| Crystal | Space group | Case | Functional | Remark | Result |
|---|---|---|---|---|---|
| Ti4WGa3 | No. 123 | - | PET-OMat-S (machine-learned potential) | - | formation energy from the elements -0.35 eV atom⁻¹ |
| Tl2PtBr5Cl | No. 107 | - | DFT (r2SCAN) | - | mass per unit volume 6.380 g/cm³; average nearest-neighbor distance 2.699 angstrom; lattice constant a 7.287 angstrom; c 10.18 angstrom; average Cl nearest-neighbor distance 2.348 angstrom; average Br nearest-neighbor distance 2.476 angstrom |
| Ni4Mg3In5 | No. 215 | - | DFT (LDA) | - | theoretical bandgap 0.00 eV |
| ordered Ge0.25Si0.75C | No. 115 | - | hybrid DFT (HSE06) | - | theoretical minimum direct band gap 2.354 eV |
| CaZn2Ga2 | No. 69 | - | PET-OMAD-S (machine-learned potential) | - | highest zone-center phonon frequency of the computed cell 239.8 cm⁻¹ |
| scheelite hafnium germanate | - | - | HSE06+BSE | - | E_b (lowest direct exciton) 0.429 eV; energy of the first bright exciton 5.868 eV; refractive index n at 589 nm with electron-hole interaction 2.096 |
| ordered MgS0.2Te0.8 | No. 160 | - | DFT-PBEsol | - | frequency of the lowest Γ-point optical mode (negative values denote imaginary frequencies) 25.24 cm⁻¹ |
| ordered Mg0.8Hg0.2Te | No. 160 | - | r2SCAN+D3(BJ)-ATM | doubtful: it includes the strain energy of another functional's geometry | formation energy from the elements -0.86 eV atom⁻¹ |
| SrAu2 | Fd-3m | on the lattice of SrPd2 | revTPSS | - | N(E) within ~0.2 eV of E_F 0.558 states/eV per atom |
| Mg5Pd | No. 123 | - | DFT (LDA) | - | V/N 19.4 Å3/atom |
| PNO2F6 | No. 65 | external pressure of 2 GPa | SevenNet-0+D3(BJ) (machine-learned potential) | without LO-TO splitting | top zone-centre optical mode 2454 cm⁻¹ |
| LaScGa2 | No. 123 | uniaxial [001] strain of +1%, laterally clamped | DFT-PBEsol | - | N(E) within ~0.2 eV of E_F 0.602 states/eV per atom; average Fermi velocity 3.712 10⁵ m/s; ΔE vs. the undeformed cell 0.789 meV/atom; applied uniaxial stress (σ > 0 for tension) 1.168 GPa |